First-principles data

Task: estimate the DFT-r2SCAN result for a complex of Si on the Hf site and a N interstitial defect in m-HfO2 (net charge -1, at the O lattice position having 4 Hf atoms 2.14 to 2.25 Å away).
Answer: Bader charge of one Hf atom 3.0 Å from the defect center 2.62 e, Bader charge of one Hf atom 3.1 Å from the defect center 2.63 e, Hf Bader charge (mean of 2 atoms, 3.6 Å from defect centre) 2.64 e, Bader charge of one O atom 3.6 Å from the defect center -1.37 e, O Bader charge (mean of 2 atoms, 3.7 Å from defect centre) -1.29 e and Bader charge of one Hf atom 3.7 Å from the defect center 2.63 e